Within r²SCAN, solute Al atoms in Mo$_2$C (Pbcn, no. 60) (rich limits set by the pure elements or spontaneous vacancies, ignoring other compounds) (remark: this method missed its lab check) is found to have an equilibrium activation energy for diffusion by the Mo vacancy mechanism, relative to its most stable site (Mo-rich limit) of 5.05 eV and an equilibrium E$_a$ for Mo-vacancy-assisted diffusion from the ground-state site, C-rich of 4.79 eV. Solute W atoms in Mo$_2$N (I4$_1$/amd, no. 141) (rich limits set by the pure elements or spontaneous vacancies, ignoring other compounds) was studied in r²SCAN (remark: this method missed its lab check; the host's order may not be its lowest; the perfect host can distort, which makes this less sure; may not be converged with the cell's size; this route is in doubt), where its equilibrium activation energy for diffusion by the Mo vacancy mechanism, relative to its most stable site (Mo-rich limit) equals 2.95 eV and its equilibrium E$_a$ for Mo-vacancy-assisted diffusion from the ground-state site, N-rich equals 2.93 eV. Solute W atoms in MoSi$_2$ (I4/mmm, no. 139) (rich limits set by the pure elements or spontaneous vacancies, ignoring other compounds) was studied in PBEsol on r2SCAN geometries (remark: the same calculation in r2SCAN missed its lab check; may not be converged with the cell's size; this route is in doubt), where its equilibrium activation energy for diffusion by the Mo vacancy mechanism, relative to its most stable site (Mo-rich limit) equals 10.45 eV and its equilibrium E$_a$ for Mo-vacancy-assisted diffusion from the ground-state site, Si-rich equals 8.65 eV. Within PBEsol on r2SCAN geometries, dissolved Ni in MoN (Pnma) (rich limits set by the pure elements or spontaneous vacancies, ignoring other compounds) (remark: the same calculation in r2SCAN missed its lab check; the perfect host can distort, which makes this less sure; this route is in doubt) is found to have an equilibrium activation energy for diffusion by the Mo vacancy mechanism, relative to its most stable site (Mo-rich limit) of 3.26 eV and an equilibrium E$_a$ for Mo-vacancy-assisted diffusion from the ground-state site, N-rich of 2.19 eV.